formula	space group	case	expt.	functional	remark	ΔH$_{f}$ [eV/atom]
monoclinic AlInN$_{2}$	Cm, no. 8	Cm order with 54% unlike pairs	-	PET-OMat-S (machine-learned potential)	-	-0.63
tetragonal HfS$_{8}$Sn$_{3}$	P$\bar{4}$m2, no. 115	-	-	SevenNet-0 (machine-learned potential)	-	-0.50
Ru4CSi3	R3	-	-	PBE	-	-0.21
hexagonal N$_{2}$SnTi$_{4}$Zn	P$\bar{6}$m2, no. 187	-	-	MS2	doubtful: it includes the strain energy of another functional's geometry	-1.09
monoclinic Cu$_{2}$CoSnSe$_{4}$ (copper cobalt tin selenide)	C2, no. 5	-	-	PBEsol	-	-0.07
triclinic MnO$_{9}$S$_{3}$Sr$_{2}$	P$\bar{1}$, no. 2	-	-	PBE+U	-	-2.35
La4Se3	R-3m	-	-	PBE	doubtful: it includes the strain energy of another functional's geometry	-1.60
B20 nickel monosilicide	-	-	NiSi (Pnma): formation enthalpy = -89.6 kJ/mol, or -0.464 eV/atom (298 K)	PBEsol	doubtful: it includes the strain energy of another functional's geometry	-0.48
monoclinic As$_{4}$Ga$_{3}$In	Cc, no. 9	-	-	r2SCAN+rVV10	doubtful: it includes the strain energy of another functional's geometry	-0.39
rhombohedral AlIn$_{4}$N$_{2}$Sb$_{3}$	R3m, no. 160	-	-	PBE	-	0.27
Hf3TiS8	P-3m1	-	-	rVV10	-	-1.62
D03 triiron silicide	-	-	formation enthalpy = -93.72 kJ/mol	LDA	doubtful: it includes the strain energy of another functional's geometry	-0.37
GeSiC	P3m1	-	-	r2SCAN	-	1.18
monoclinic Al$_{4}$NbNi$_{2}$Ta	Cm, no. 8	-	-	PET-OMat-S (machine-learned potential)	-	-0.25
monoclinic Ge$_{3}$Pb$_{4}$Si	Pm, no. 6	-	-	PBEsol	doubtful: it includes the strain energy of another functional's geometry	0.34
monoclinic AlB$_{6}$N$_{4}$P$_{3}$	Cm, no. 8	-	-	AM05	-	-0.62